Calculated properties

Hf3Zr2N4 in C2/m, no. 12 by DFT-r2SCAN => total DOS at the Fermi energy 0.453 per eV per atom